{"formula": "amorphous gallium zinc oxide with an atomic Ga:Zn ratio of 1:5", "case": "Zn atom (bonded to 4 O; 2.58 Å from the defect) at interstitial H (charge -1; as H on metal; nearest metals Zn at 1.7 Å, Zn at 1.8 Å, Zn at 2.6 Å, Zn at 3.3 Å and Zn at 3.3 Å)", "xc": "LAK on r2SCAN geometries", "remark": "such values missed their lab check; a learned potential made the glass; usually not the lowest form at this charge", "quadrupole coupling C_Q of ⁶⁷Zn [MHz]": -17.5}
{"formula": "amorphous indium gallium oxide with an atomic In:Ga ratio of 1:2", "case": "In atom (neighbours O at 2.07, 2.09, 2.11, 2.18 and 2.25 Å; nearest metal Ga at 3.08 Å; 4.05 Å from the defect) at an O vacancy (charge +1; the missing O was bonded to 1 In and 3 Ga; nearest metals In at 2.0 Å, Ga at 2.1 Å, Ga at 2.2 Å, Ga at 2.4 Å and Ga at 3.1 Å)", "xc": "r2SCAN meta-GGA", "remark": "not checked against measurements; a learned potential made the glass; this method's Ga and In couplings were 30 to 70% too small in two measured radicals; the isotropic part lacks core polarization; this form is never the stable one in HSE06", "isotropic ¹¹⁵In hyperfine coupling [MHz]": 78.3, "principal ¹¹⁵In hyperfine value (smallest in size) [MHz]": 77.6, "principal ¹¹⁵In hyperfine value (middle in size) [MHz]": 77.7, "principal ¹¹⁵In hyperfine value (largest in size) [MHz]": 79.5}
{"formula": "overall reaction MoF6(g) + 3 CH3CH(CH3)OH(g) → Mo(s) + 3 CH3C(CH3)O(g) + 6 HF(g)", "xc": "ωB97M-V with measured sublimation enthalpies", "remark": "this method missed its lab check", "reaction enthalpy at 298 K [eV]": 1.23}
{"formula": "clean (110) surface of tungsten", "case": "C atom (in C6H5CoO; bonded to O and Co, and to 3 W of the surface) of the adsorbed product of the step CoCp(CO)2 → Co(C5H5)(CO)* + CO*, θ = 0.88 nm⁻²", "xc": "PBEsol ΔSCF on r2SCAN+rVV10 geometries", "remark": "its lab check passed, but had no case like this; the product may have lower forms", "core-level C 1s binding energy (from the Fermi level, calibrated to one measured line) [eV]": 284.73}
{"formula": "SiCO glass without hydrogen (carbon content 9 at.%, represented by Si42C10O64)", "case": "one CO molecule, within a ring of 10 Si, 1 C and 9 O at a single cell's bottleneck, centred 2.35 Å from the nearest atom of the undeformed glass, tightest contact 2.55 Å from C to O", "xc": "transition-state theory on r2SCAN+rVV10", "remark": "not checked against measurements; the glass is a bond-switching model; for the intact gas, which may also react with the glass; uncertain by an order of magnitude or more; a real film may be far more permeable", "log10 of the permeability in mol/(m s Pa) (that cell's, dilute gas, 25 °C)": -24.4, "log10 of the permeability in mol/(m s Pa) (that cell's, dilute gas, 200 °C)": -21.1, "log10 of the permeability in mol/(m s Pa) (that cell's, dilute gas, 400 °C)": -19.3, "log10 of the permeability in mol/(m s Pa) (that cell's, dilute gas, 900 °C)": -17.4}
{"formula": "1/4 ML Cl on Cu(100)", "xc": "GGA-PBEsol", "remark": "the added element's arrangement is assumed", "work function [eV]": 4.84}
{"formula": "CO2 on fluorinated monoclinic HfO2(-111) with 18.3 F/nm²", "case": "molecularly adsorbed at 0.76 per nm²", "xc": "r2SCAN+rVV10", "remark": "not checked against measurements; the surface is metastable, as it has a lower form", "adsorption energy (negative if bound) [eV]": -0.37}
{"formula": "Pca2₁ ZrO2 with 6.25% Sc on cation sites, compensated by vacancies on 1.56% of O sites", "case": "cell and ions relaxed to zero stress, single Zr30Sc2O63 SQS cell, single-domain state, 1 along the long axis, 3 along P measured from the fluorite phase", "xc": "GGA-PBEsol", "remark": "not checked against measurements", "elastic constant C11 [GPa]": 352, "elastic constant C22 [GPa]": 367, "elastic constant C33 [GPa]": 366, "elastic constant C23 [GPa]": 126, "elastic constant C13 [GPa]": 112, "elastic constant C12 [GPa]": 143}
{"formula": "clean RuAl(110) slab", "case": "surface Ru atom (bonded to 6 Al and 4 Ru, and to O and Mo of the adsorbate; level with the adsorbate-free surface's top heavy atom) beside intact adsorbed MoO2Cl2, θ = 1.00 nm⁻²", "xc": "PBEsol ΔSCF on r2SCAN+rVV10 geometries", "remark": "its lab check passed, but had no case like this; partly dissociated, with a bond stretched by over 18%; at best metastable, as a reacted form is lower", "core-level Ru 3d5/2 binding-energy shift (relative to the substrate's own line) [eV]": 0.52}
{"formula": "monoclinic P21/c Hf0.5Zr0.5O2 doped with 12.5% Sn on the cation sites", "case": "no applied stress, one SQS realization with cell contents Hf14Zr14Sn4O64", "xc": "r2SCAN+rVV10", "remark": "not checked against measurements", "shortest edge of the pseudocubic cell [Å]": 5.110, "middle edge of the pseudocubic cell [Å]": 5.188, "longest edge of the pseudocubic cell [Å]": 5.293}
{"formula": "nitrided SiO2 on Si(110)", "case": "Si dangling bond (backed by three Si, a centre of the Pb family) near the interface, 1.0 Å from interface 2 on the Si side", "xc": "HSE06 hybrid DFT", "remark": "one site in one model", "net spin moment (charge state +1) [μB]": 0.00, "length of the Si atom's shortest bond, to Si (charge state +1) [Å]": 2.315, "intrinsic atomic orbital (IAO) charge of the Si atom (charge state +1) [e]": 0.13}
{"formula": "a parallel bilayer of WSe2 in AbA BcB stacking", "case": "at +2% biaxial strain, sites lettered from the bottom, anions in capitals", "xc": "HSE06 on r2SCAN+rVV10 geometries", "remark": "not checked against measurements", "valence band maximum relative to the vacuum above (at Γ) [eV]": -5.319, "share of the valence band maximum on layer 1 from the bottom [%]": 46, "share of the valence band maximum on layer 2 from the bottom [%]": 54, "conduction band minimum relative to the vacuum above (at K) [eV]": -3.877, "share of the conduction band minimum on layer 1 from the bottom [%]": 100, "share of the conduction band minimum on layer 2 from the bottom [%]": 0.00}
{"formula": "CF2 on dehydrated amorphous SiO2 with strained, exposed Si and 1.4 free OH/nm²", "case": "molecularly adsorbed at 0.69 per nm²", "xc": "r2SCAN+rVV10", "remark": "one small patch, and a learned potential made the glass; the surface is metastable, as it has a lower form; at best metastable, as a reacted form is lower in r2SCAN+rVV10", "net Bader charge on the adsorbate [e]": 0.03, "vacuum level shift on adsorption [eV]": -0.11}
{"formula": "gas-phase dissociation n-C3F7OCF=CF2⁺ → n-C3F7 + CF2CFO⁺", "case": "parent molecule: perfluoro(propyl vinyl ether)", "xc": "ωB97M-V//ωB97X-D3(BJ)", "remark": "not checked against measurements", "dissociation energy at 0 K [eV]": 2.31}
{"formula": "wurtzite AlN", "case": "Cd(Al) center, net magnetization 2 μB (q = +1), 1 μB (q = 0)", "xc": "HISS", "remark": "this method missed its lab check", "transition level above valence band (+1/0) [eV]": 0.68, "transition level below conduction band (+1/0) [eV]": 5.94}
{"formula": "Si-O bond-breaking reaction in wet etching of As-doped oxide (modeled as a SiF3-OAs(OH)2 cluster) by aqueous OH⁻", "case": "associative pathway, 3 additional explicit waters, etchant concentration 1 mol/L", "xc": "r2SCAN-D4/SMD//B3LYP-D4", "remark": "this method missed its lab check", "Gibbs energy barrier at 25 °C (largest rise from the reactants or any minimum reached first) [kJ/mol]": 53.9, "log10 of the Eyring rate per bond in s⁻¹ (25 °C, 1 mol/L of etchant)": 3.4}
{"formula": "monoclinic HfO2(010) slab contacted on both sides by TiN(001), with a surplus of 3.7 O atoms nm⁻²", "case": "O atom (bonded to 1 Ti at 1.95 Å and 2 Hf at 2.12 to 2.21 Å; 3.1 Å from the defect's centre; 2.1 Å into the monoclinic HfO2(010) from the electrode's outer plane) at C on N's site (in the electrode's outer plane) in a stack", "xc": "PBEsol ΔSCF on r2SCAN geometries", "remark": "atoms' shifts narrowly missed their lab check; one small model of the interface; the oxide's binding energies are probably too high", "core-level O 1s binding energy (from the Fermi level, calibrated to one measured line) [eV]": 530.35}
{"formula": "V_Si near the interface of 4H-SiC with SiO2 on both polar c-plane faces", "case": "in 4H-SiC, 6.4 Å from C-face SiO2/4H-SiC(000-1) interface 2, site coordinated by 4 C", "xc": "HISS", "remark": "one site in one model; shallow levels aren't counted; the defect moves or rebonds away from this site", "stable charge with the Fermi level at the VBM of 4H-SiC [e]": 2, "stable charge with the Fermi level at the CBM of 4H-SiC [e]": -4}
{"formula": "the aqueous equilibrium [Mn(HO2)2(H2O)4]⁺ + HO2⁻ ⇌ [Mn(HO2)2(H2O2)(OH)(H2O)2] + H2O", "case": "ligand, in any protonation state: peroxide", "xc": "PBE0-D3(BJ)/SMD//B3LYP-D4 with 12 explicit outer waters", "remark": "the same calculation in ωB97M-V/SMD missed its lab check; the method's mean absolute error on like measurements is 2.2 log units", "log10 of the binding constant at 25 °C": 5.3}
{"formula": "clean GaN(10-10)", "case": "reaction AlCl3(g) → AlCl2* + Cl* (dissociative adsorption; AlCl2 goes to the Ga atom and Cl to the N atom) at two bonded surface atoms (bare Ga and bare N), 1.32 nm² cell", "xc": "rev-vdW-DF2//r2SCAN+rVV10", "remark": "r2SCAN+rVV10 missed its lab check on barriers", "activation barrier (from the adsorbed state) [eV]": 3.74, "transition-state energy (relative to the separated reactants) [eV]": 0.68, "reverse barrier [eV]": 0.00}
{"formula": "CHCHCC/Al3Ta(110) (Al-terminated)", "xc": "r2SCAN+rVV10//rev-vdW-DF2", "remark": "the same calculation in rev-vdW-DF2 missed its lab check", "formation energy (against CH4(g) and H2(g)) [eV]": 6.16}
{"formula": "C54-TiSi2", "case": "Al(Si) center", "xc": "GGA-PBEsol", "remark": "not checked against measurements", "change in formation energy at a hydrostatic volume change of -1.5% [meV]": 51, "change in formation energy at a hydrostatic volume change of +1.5% [meV]": -50, "change in formation energy at -2% biaxial strain in the (001) plane [meV]": 92, "change in formation energy at +2% biaxial strain in the (001) plane [meV]": -82, "change in formation energy at -1% strain under uniaxial stress along [100] [meV]": 22, "change in formation energy at +1% strain under uniaxial stress along [100] [meV]": -22}
{"formula": "trigonal NbLiO3", "case": "Ni(Li) center", "xc": "HSE06 hybrid DFT", "distance from the Ni atom to its nearest neighbour, O (charge 0) [Å]": 2.06, "displacement of the Ni atom from the lattice site (charge 0) [Å]": 0.17, "distance from the Ni atom to its nearest neighbour, O (charge -1) [Å]": 2.05, "displacement of the Ni atom from the lattice site (charge -1) [Å]": 0.18}
{"formula": "monoclinic ZrO2", "case": "Hg(Zr) center, net spin moment: 0 μB for charge 0, 1 μB for charge -1, metastable defect configuration for charge -1", "xc": "HISS", "remark": "one charge is never the lowest (negative U); such values missed their lab check", "vertical photoionization energy (electron release from charge -1) [eV]": 3.00}